First-principles data

- rhombohedral LaSc(BO$_{3}$)$_{2}$ (space group R$\bar{3}$, rhombohedral), free carriers (electrons): r2SCAN + spin-orbit coupling (remark: The electrons are so heavy that they may hop rather than move in bands, which the calculation assumes) (S²σ/τ)_max at T = 300 K 8.4 ×10¹⁰ W/(m K² s), (S²σ/τ)_max at T = 600 K 6.6 ×10¹⁰ W/(m K² s), (S²σ/τ)_max at T = 900 K 5.5 ×10¹⁰ W/(m K² s)
- ZnNbO3F (space group C2/m, No. 12): r²SCAN (remark: without LO-TO splitting) maximum zone-center phonon frequency (no LO-TO splitting) 951 cm-1
- monoclinic Na$_{5}$PuO$_{6}$ (space group C2/m, monoclinic): r2SCAN and HSE06 static ε$_{r}$ 11.3
- monoclinic Ag$_{3}$InF$_{7}$ (space group Cm, monoclinic): HSE06 high-frequency relative permittivity 6.19, index of refraction 2.49, refractive index anisotropy (Δn) 1.676, sub-gap reflectivity R 0.182, clamped-ion polarisability 23.8 Å³ per formula unit
- monoclinic Sn$_{3}$S$_{4}$ (space group C2/m, monoclinic): r2SCAN+rVV10 and r2SCAN vibrational frequency with the highest IR intensity 206 cm-1, intensity of the strongest IR band 1560 km/mol, total IR intensity 4951 km/mol, highest longitudinal-optic (LO) polar mode frequency 330 cm-1
- Ba(PF6)F (space group P-1): r²SCAN high-frequency relative permittivity 2.10, phonon contribution to the static permittivity 4.94, index of refraction 1.45, refractive index anisotropy (Δn) 0.037, sub-gap reflectivity R 0.034, clamped-ion polarisability 7.77 Å³ per formula unit
- trigonal NiMn$_{2}$O$_{6}$ (space group P$\bar{3}$1m, trigonal), T = 600 K: r2SCAN+U single-grain lattice thermal conductivity κ$_{l}$ (a axis, 100 nm grain) 6.0 W/(m·K), grain-interior phonon thermal conductivity parallel to b at 100 nm grain size 6.0 W/(m·K), κ$_{L}$ along c in a single 100 nm grain 3.8 W/(m·K)
- orthorhombic TbNiC$_{2}$ (space group Amm2, orthorhombic): r²SCAN superconducting gap parameter Δ without local 4f moments 0.39 meV, superconducting gap spread without 4f moments 35 %, London penetration depth λ$_{L}$ without 4f magnetic moments 77 nm, coherence length ξ neglecting 4f moments 140 nm, electronic heat capacity coefficient renormalised by electron-phonon coupling 4.1 mJ/(K² mol of formula units), spin-summed Fermi-level DOS 0.28 per eV per atom
- cubic Mn (space group P4$_{1}$32, cubic): r²SCAN average self-force constant of Mn 120 N/m
- cubic YSc$_{3}$O$_{6}$ (space group Ia$\bar{3}$, cubic), free carriers (electrons): r2SCAN + spin-orbit coupling Seebeck coefficient S at T = 300 K and doping concentration 1e+18 cm⁻³ -503 uV/K, Seebeck coefficient S at T = 300 K and doping concentration 1e+19 cm⁻³ -307 uV/K, Seebeck coefficient S at T = 300 K and doping concentration 1e+20 cm⁻³ -131 uV/K, Seebeck coefficient S at T = 300 K and doping concentration 1e+21 cm⁻³ -36 uV/K
- h-BN (space group P63/mmc), at 600 K: r2SCAN+rVV10 median velocity of phonons carrying heat along the worst-conducting direction 2.5 km s⁻¹, median lifetime of the phonons responsible for heat conduction along the hardest heat-flow direction 2.9 ps
- monoclinic Cu$_{2}$HfTe$_{3}$ (space group C2/m, monoclinic), T = 600 K: r²SCAN lattice contribution to the thermal conductivity 1.2 W/(m·K), κ$_{lat}$ without phonon-isotope scattering 1.2 W/(m·K), lattice thermal conductivity at a crystallite size of 100 nm 0.88 W/(m·K), thermal diffusivity due to phonons 0.72 mm²/s, heat capacity at constant volume (C$_{v}$) 1.64 MJ/(m³ K), anharmonic linewidth/frequency (heat-capacity-weighted, %) 5.7
- rhombohedral MnCN$_{2}$ (space group R$\bar{3}$m, rhombohedral), T = 600 K: r²SCAN upper cut-off frequency enclosing 50% of the integrated spectral thermal conductivity κ(ω) for 100 nm grains 109 cm-1, upper cut-off frequency enclosing 90% of the integrated spectral thermal conductivity κ(ω) for 100 nm grains 241 cm-1
- BaCu2GeS4 (space group P3121): r²SCAN square root of the per-axis mean-square displacement (MSD) of Ba at 0 K 0.039 Å, square root of the per-axis mean-square displacement (MSD) of Cu at 0 K 0.054 Å, square root of the per-axis mean-square displacement (MSD) of Ge at 0 K 0.040 Å, square root of the per-axis mean-square displacement (MSD) of S at 0 K 0.051 Å
- monoclinic CaTa$_{2}$O$_{6}$ (space group C2/m, monoclinic), T = 300 K: r²SCAN single-grain lattice thermal conductivity κ$_{l}$ (a axis, 100 nm grain) 4.0 W/(m·K), grain-interior phonon thermal conductivity parallel to b at 100 nm grain size 8.4 W/(m·K), κ$_{L}$ along c in a single 100 nm grain 3.0 W/(m·K)
- rhombohedral LaNi$_{2}$Si (space group R$\bar{3}$m, rhombohedral): r²SCAN free-carrier plasma frequency 5.0 eV, r.m.s. band velocity at the Fermi level 0.56 ×10⁶ m/s, ħω_ln 14 meV, coupling-weighted RMS phonon energy 20 meV, product λ⟨ω²⟩ of electron-phonon coupling strength and mean-square phonon energy 140 meV², phonon energy at which the cumulative electron-phonon coupling λ(ω) reaches half its total 16 meV
- MgCdSe2 (space group R3m): r²SCAN Frohlich parameter (hole) 1.3, electron polaron coupling constant α 0.57
- orthorhombic Eu$_{2}$Si$_{5}$N$_{8}$ (space group Pmn2$_{1}$, orthorhombic): r2SCAN and HSE06 (remark: has imaginary modes) high-frequency relative permittivity 4.58, phonon contribution to the static permittivity 10.5, index of refraction 2.14, refractive index anisotropy (Δn) 0.027, sub-gap reflectivity R 0.132, clamped-ion polarisability 23.5 Å³ per formula unit
- rhombohedral Zr$_{2}$CN (space group R$\bar{3}$m, rhombohedral): r²SCAN transition temperature T$_{c}$ calculated with μ* set to 0.10 4.3 K, transition temperature T$_{c}$ calculated with μ* set to 0.16 1.2 K
- orthorhombic NaAlF$_{4}$ (space group Cmcm, orthorhombic), free holes: r2SCAN + spin-orbit coupling Seebeck coefficient S at T = 600 K and doping concentration 1e+18 cm⁻³ 812 uV/K, Seebeck coefficient S at T = 600 K and doping concentration 1e+19 cm⁻³ 614 uV/K, Seebeck coefficient S at T = 600 K and doping concentration 1e+20 cm⁻³ 416 uV/K, Seebeck coefficient S at T = 600 K and doping concentration 1e+21 cm⁻³ 218 uV/K
- rhombohedral LaZnSbS (space group R$\bar{3}$m, rhombohedral), T = 300 K: r2SCAN+rVV10 frequency below which phonons contribute 50% of κ$_{L}$ 40 cm-1, frequency below which phonons contribute 90% of κ$_{L}$ 96 cm-1
- CuCrF6 (space group R-3): r2SCAN+U and HSE06 high-frequency relative permittivity 4.88, phonon contribution to the static permittivity 3.22, index of refraction 2.21, refractive index anisotropy (Δn) 0.140, sub-gap reflectivity R 0.142, clamped-ion polarisability 11.9 Å³ per formula unit
- CsRbVS3 (space group C2/m): r2SCAN+rVV10 max. phonon frequency 517 cm-1, ω$_{LO}$,max at Γ 517 cm-1, average phonon frequency ⟨ω⟩ 180 cm-1, equivalent Debye temperature for the first phonon frequency moment 346 K, maximum phonon gap width Δω$_{max}$ 99 cm-1, zero-point energy (ZPE) 33.5 meV/atom
- LiNbO3-type ZnGeO$_{3}$: r²SCAN average vibrational frequency of the zinc atoms 188 cm-1, average vibrational frequency of the germanium atoms 273 cm-1, average vibrational frequency of the oxygen atoms 480 cm-1
- WTe2 (space group R3m): HSE06 + spin-orbit coupling intrinsic Seebeck coefficient at 600 K with DOS scattering 113 uV/K, intrinsic Seebeck coefficient at 900 K with DOS scattering 136 uV/K
- hexagonal La$_{3}$AgSiS$_{7}$ (space group P6$_{3}$, hexagonal): r²SCAN average LO phonon energy 33 meV
- orthorhombic ZnNi$_{4}$O$_{5}$ (space group Immm, orthorhombic): r2SCAN+U rms displacement u$_{rms}$ of Zn along [100] at T = 298 K 0.070 Å, b-axis RMS displacement of Zn at 298 K 0.067 Å, rms displacement of Zn along c at 298 K 0.070 Å, rms displacement u$_{rms}$ of Ni along [100] at T = 298 K 0.060 Å, b-axis RMS displacement of Ni at 298 K 0.061 Å, rms displacement of Ni along c at 298 K 0.061 Å
- orthorhombic Ba$_{2}$MnAs$_{2}$ (space group Ibam, orthorhombic): r2SCAN+rVV10 vibrational Helmholtz free energy at 50 K 21 meV/atom, vibrational Helmholtz free energy at 100 K 14 meV/atom, vibrational Helmholtz free energy at 200 K -13 meV/atom, vibrational Helmholtz free energy at 298 K -51 meV/atom, vibrational Helmholtz free energy at 600 K -213 meV/atom, vibrational Helmholtz free energy at 1000 K -488 meV/atom
- monoclinic HfTiSe$_{4}$ (space group P2/m, monoclinic), free holes: HSE06 + spin-orbit coupling Seebeck coefficient S at T = 600 K and doping concentration 1e+18 cm⁻³ 146 uV/K, Seebeck coefficient S at T = 600 K and doping concentration 1e+19 cm⁻³ 248 uV/K, Seebeck coefficient S at T = 600 K and doping concentration 1e+20 cm⁻³ 139 uV/K, Seebeck coefficient S at T = 600 K and doping concentration 1e+21 cm⁻³ 50 uV/K
- monoclinic TlHPO$_{3}$ (space group P2$_{1}$/c, monoclinic), free carriers (electrons): r2SCAN + spin-orbit coupling Seebeck coefficient S at T = 900 K and doping concentration 1e+18 cm⁻³ -720 uV/K, Seebeck coefficient S at T = 900 K and doping concentration 1e+19 cm⁻³ -522 uV/K, Seebeck coefficient S at T = 900 K and doping concentration 1e+20 cm⁻³ -325 uV/K, Seebeck coefficient S at T = 900 K and doping concentration 1e+21 cm⁻³ -140 uV/K
- hexagonal Ca$_{3}$La$_{3}$(BO$_{3}$)$_{5}$ (space group P6$_{3}$mc, hexagonal): r²SCAN maximum thickness-shear electromechanical coupling coefficient k² 0.0 %, maximum e$_{31}$,f of a clamped film 0.09 C/m2, highest piezoelectric harvester figure of merit 0.1 GPa
- Pd5B2 (space group C2/c), Pd 3d core level, reference: palladium, in space group 225: r²SCAN Fermi-level-referenced binding energy (BE) 336.31 eV, XPS chemical shift 1.23 eV, initial-state BE shift 0.66 eV, screening correction to the initial-state core-level shift 0.57 eV